First-principles data

MS-B86bl gives the (010) Ga5Co2La surface (Immm) (10.2 Å thick layer) a calculated band-gap energy of 0.0 eV.

hybrid DFT (HSE06) predicts that the (001) Zn5Rh6B surface (Immm) (6.1 Å thick layer) has a calculated band-gap energy of 0.0 eV.

HISS gives the (110) SnPd2Y surface (Fm-3m) (7.1 Å thick layer) a calculated band-gap energy of 0.0 eV. In experiments on bulk SnPd2Y (D0_3 (BiF3 type), Fm-3m), the band gap is 0 eV (a metal, no gap).

hybrid DFT (HSE06) predicts that the (100) HgCd2S3 surface (Cmc21) (6.2 Å thick layer) has a calculated band-gap energy of 2.5 eV.

DFT (r2SCAN) gives the (100) β-RbSiH3 surface (13.8 Å thick layer) a calculated band-gap energy of 2.8 eV.

DFT (r2SCAN) gives the (10-11) Ga2Fe3 surface (R-3m) (16.7 Å thick layer) a calculated band-gap energy of 0.0 eV.

hybrid DFT (HSE06) predicts that the (110) GaMn2W surface (P4/mmm) (8.4 Å thick layer) has a calculated band-gap energy of 0.0 eV.

r²SCAN+SOC predicts that the (100) surface of Pd2AuGa2 (P4/mbm) (10.7 Å film) has a calculated band-gap energy of 0.0 eV.

hybrid DFT (HSE06) predicts that AlAg5 (P-3m1) has a calculated band-gap energy of 0.0 eV.

hybrid DFT (HSE06) predicts that MoTa2HfC3 (R3m) has a calculated band-gap energy of 0.0 eV.

BEEF-vdW gives the (010) surface of MnGa2O4 (C2/m) (7.5 Å film) (remark: not the ground state) a calculated band-gap energy of 0.6 eV.

DFT (PBEsol) predicts that Ni13V2 (P-1) has a calculated band-gap energy of 0.0 eV.

hybrid DFT (HSE06) predicts that the (010) Bi3SbTe6 surface (P21/m) (6.5 Å thick layer) (remark: doubtful: the run may have ended in a false, metastable or unconverged electronic or spin state) has a calculated band-gap energy of 0.0 eV.

hybrid DFT (HSE06) gives MnCo2Al (Fm-3m) a calculated band-gap energy of 0.0 eV.

HISS+SOC predicts that the (100) surface of Cs2AgAuCl6 (I4/mmm) (14.4 Å film) has a calculated band-gap energy of 2.6 eV.

hybrid DFT (HSE06) predicts that Cu2PS4 (I-42m) has a calculated band-gap energy of 0.0 eV.